| Crystal | Space group | Functional | Result |
|---|---|---|---|
| Hf4GaP | P4/mcc | r²SCAN | Im ε_inter at ħω = 0.5 eV 57; Im ε_inter at ħω = 0.75 eV 36; Im ε_inter at ħω = 1 eV 27; Im ε_inter at ħω = 1.25 eV 24; Im ε_inter at ħω = 1.5 eV 22; Im ε_inter at ħω = 2 eV 18 |
| BCu2Pt6 | Fm-3m | r²SCAN | EFG Vzz (Cu) 0.00 ×10²¹ V/m²; EFG Vzz (B) 0.00 ×10²¹ V/m² |